triclinic Zn₉Mn₃(PO₄)₈ in P1̄, #2, (010) surface plane by r²SCAN+U → E_surf 0.59 J/m2
C14 TiZn2 in P63/mmc, (11-20) surface by r2SCAN meta-GGA → E_surf 1.78 J/m2
monoclinic Mg₃TeSe₂ in Cc, #9, (101) surface plane by r²SCAN+rVV10 → E_surf 0.56 J/m2
rhombohedral Zr₂PS in R3m, #160, (011̄2) surface plane by r2SCAN meta-GGA → E_surf 1.03 J/m2
trigonal SrZn₄O₅ in P3m1, #156, (213̄0) surface plane by r2SCAN meta-GGA (remark: perhaps lowered by a distortion) → E_surf 0.50 J/m2
cubic PdIn₂ in Fm3̄m, #225, (111) surface plane by r2SCAN meta-GGA → E_surf 0.82 J/m2
orthorhombic SBTi in Cmcm, #63, (511) surface plane by r2SCAN meta-GGA (remark: perhaps lowered by a distortion) → E_surf 0.88 J/m2
tetragonal Ta₅Mo in P4/mmm, #123, (001) surface plane by r2SCAN meta-GGA → E_surf 2.75 J/m2
monoclinic Pr₆N₅ in C2/m, #12, (101̄) surface plane by r2SCAN meta-GGA → E_surf 0.84 J/m2
monoclinic lithium metatitanate in C2/m, #12, (101̄) surface plane by r2SCAN meta-GGA → E_surf 0.85 J/m2
ScHf3Zr2 in P-62m, (10-10) surface by r2SCAN meta-GGA → E_surf 1.76 J/m2
tetragonal Pt₅GaP in P4/mmm, #123, (112) surface plane by r2SCAN meta-GGA → E_surf 1.47 J/m2
orthorhombic Sc₃AgS in Pnma, #62, (201) surface plane by r2SCAN meta-GGA → E_surf 1.34 J/m2
Sc2TeS2 in P-3m1, (0001) surface by r²SCAN+rVV10 → E_surf 0.13 J/m2
BaRhSn in P21/c, (100) surface by r2SCAN meta-GGA → E_surf 0.47 J/m2
monoclinic lithium rubidium molybdate in Cc, #9, (113̄) surface plane by r2SCAN meta-GGA → E_surf 0.36 J/m2
L12 Sc₃In, (211) surface plane by r2SCAN meta-GGA → E_surf 1.38 J/m2
rhombohedral NaInS₂ in R3̄m, #166, (101̄7) surface plane by r2SCAN meta-GGA → E_surf 0.43 J/m2
cubic Li₂PtIn in F4̄3m, #216, (111) surface plane by r²SCAN+rVV10 → E_surf 0.97 J/m2
triclinic Li₂Pt₂Sn in P1̄, #2, (100) surface plane by r²SCAN+rVV10 → E_surf 1.01 J/m2
tetragonal Pt₈Zn in I4/mmm, #139, (301) surface plane by r2SCAN meta-GGA → E_surf 1.66 J/m2
BaHf(PO4)2 in C2/m, (001) surface by r2SCAN meta-GGA → E_surf 0.74 J/m2
Hf3CuSi3 in C2/m, (20-1) surface by r2SCAN meta-GGA → E_surf 1.88 J/m2
Tb2PbN in P63/mmc, (10-10) surface by r2SCAN meta-GGA → E_surf 1.02 J/m2